[r2SCAN] CeFe3B2 (space group Cmmm): largest site-resolved magnetic moment = 1.98 μB, μ0M = 0.46 T, unsigned degree of spin polarisation at EF = 53 %
[r2SCAN] CeAl2Si2 (space group P-3m1) (remark: the magnetic order is undecided): largest site-resolved magnetic moment = 1.00 μB, μ0M = 0.13 T, unsigned degree of spin polarisation at EF = 32 %